Computed values

r²SCAN run on Y-Ir-Al compound Y2Ir2Al (space group Immm), Ir-193 Mossbauer data finished: isomer shift at Ir nuclei with respect to a metallic Ir absorber = 1.38 mm/s
r²SCAN run on La-Rh-Ir-Pt compound La8RhIrPt2 (space group P2/m), Ir-193 Mossbauer data finished: isomer shift at Ir nuclei with respect to a metallic Ir absorber = 3.55 mm/s
r²SCAN run on Ni5Ir4Si4 (nickel iridium silicide) (space group I4/m), Ir-193 Mossbauer data finished: isomer shift at Ir nuclei with respect to a metallic Ir absorber = -0.45 mm/s
r²SCAN run on Mo-Rh-Ir compound MoRh4Ir (space group Cmmm), Ir-193 Mossbauer data finished: isomer shift at Ir nuclei with respect to a metallic Ir absorber = 1.11 mm/s
r²SCAN run on RuIrZnSn (space group F-43m), 193Ir Mössbauer spectrum finished: isomer shift at Ir nuclei with respect to a metallic Ir absorber = -1.31 mm/s, Ir quadrupole splitting = 0.00 mm/s
r²SCAN run on Ba2IrO4 (barium iridium oxide) (space group P21/c), Ir-193 Mossbauer data finished: isomer shift at Ir nuclei with respect to a metallic Ir absorber = 1.60 mm/s
r²SCAN run on Co-Ni-Ir compound CoNi5Ir2 (space group Pbam), Ir-193 Mossbauer data finished: isomer shift at Ir nuclei with respect to a metallic Ir absorber = 0.69 mm/s
r2SCAN+rVV10 run on La4IrPtSe2 (lanthanum iridium platinum selenide) (space group P2/m), Ir-193 Mossbauer data finished: isomer shift at Ir nuclei with respect to a metallic Ir absorber = 3.76 mm/s
r²SCAN run on Y2IrSi3 (yttrium iridium silicide) (space group Fmmm), Ir-193 Mossbauer data finished: isomer shift at Ir nuclei with respect to a metallic Ir absorber = 0.66 mm/s
r²SCAN run on Nb-Rh-Ir-Pt compound NbRhIrPt (space group Pmmm), Ir-193 Mossbauer data finished: isomer shift at Ir nuclei with respect to a metallic Ir absorber = 0.46 mm/s
r²SCAN run on Ta-Ir-Cu compound TaIrCu (space group Imm2), Ir-193 Mossbauer data finished: isomer shift at Ir nuclei with respect to a metallic Ir absorber = 0.81 mm/s
r²SCAN run on La-Ir-Al compound La2IrAl3 (space group R-3m), Ir-193 Mossbauer data finished: isomer shift at Ir nuclei with respect to a metallic Ir absorber = 0.46 mm/s